Task: estimate the GGA-PBEsol result for a magnesium dopant on a copper site in chalcopyrite copper gallium telluride (under +2% of biaxial strain in the (001) plane, 1 in 8).
Answer: a 6.104 angstrom, unit cell dimension c 11.91 angstrom, average of the 4 shortest interatomic distances from the doping site 2.768 angstrom and atomic volume change ΔΩ/Ω0 2.065 %

Q: What does HSE06 give for scandium(III) selenide (space group #163)?
A: The theoretical maximum gap around the Fermi energy is 1.798 eV and the theoretical occupied-unoccupied gap is 1.798 eV.
Experimentally, Sc2Se3 (Fddd) has a band gap of 2.13 eV.

Q: What does rVV10 give for AsNi5Te2 (space group #139)?
A: The lowest Γ-point phonon frequency excluding acoustic modes (imaginary reported as negative) is 68.62 cm^-1.

Task: estimate the mBEEF result for Cu5Ga2In (space group #139).
Answer: near-Fermi-level density of states (DOS, window half-width ≈ 0.4 eV) 0.224 states/eV per atom